Computed values

Q: What does r²SCAN give for a Cu-for-Ru substitution (site 2 of 3) in Ru5Rh2Al7 in P2/m (1 in 10)?
A: The lattice parameter a is 6.652 Å, the b is 2.986 Å, the c is 9.397 Å, the average distance from the impurity site to the 8 nearest atoms is 2.626 Å and the ΔV/V (per-atom volumes) is -0.222 %.

Q: What does GGA-PBEsol give for a Nb-for-Zr substitution in K2Ag2ZrTe4 in C222 (1 in 4) (remark: doubtful: the moment doesn't fit the electron count, so bands are partly filled on this k-mesh)?
A: The calculated width of the largest electronic gap close to E_F is 0.924 eV and the calculated HOMO-LUMO gap is 0.000 eV.

Q: What does LDA give for a neutral In-on-Ag antisite (site 2 of 5) in Ag14InSn in P4/mmm (32-atom cell, from the pure elements) (remark: doubtful: it includes the strain energy of another functional's geometry)?
A: The formation energy is -0.42 eV.

Q: What does LDA (VWN) give for Pt5GaAs in P4/mmm?
A: The average DOS within approximately ±0.4 eV of the Fermi level is 0.243 states/eV per atom.

Q: What does GGA-PBEsol give for a neutral missing H atom in SrAsH in R3m (48-atom cell, from the pure elements)?
A: The formation energy is 0.62 eV.

Task: estimate the PET-OMat-S (machine-learned potential) result for a UReB4(010) slab in Cmmm (9.3 Å film).
Answer: surface energy 2.49 J/m2

Task: estimate the r²SCAN result for a NaCa3Bi2H(010) slab in Immm (9.4 Å film).
Answer: surface energy 0.69 J/m2

Q: What does LDA give for In3Ga6As8Te in R3m (far pair) (remark: doubtful: it includes the strain energy of another functional's geometry)?
A: The pair interaction energy (negative = attractive) is 0.175 eV.

Task: estimate the r²SCAN+rVV10 result for an atomically thin sheet of MnTe2S6 in C2/m (2 layers).
Answer: mean nearest-neighbour (NN) spacing 2.430 Å, vertical distance between the top and bottom atoms 8.855 Å and average interlayer spacing 5.831 Å

Q: What does GGA-PBEsol give for a Co-for-Pt substitution in YPt2B in P3_212 (1 in 18)?
A: The substitutional energy is 1.40 eV.

Q: What does LDA give for the (110) surface of PbBiO2Cl in Cmcm (15.3 Å film)?
A: The EA is 3.62 eV.

Task: estimate the HISS result for Cs2RbOCl in Cmcm.
Answer: calculated width of the largest electronic gap close to E_F 2.952 eV and calculated HOMO-LUMO gap 2.952 eV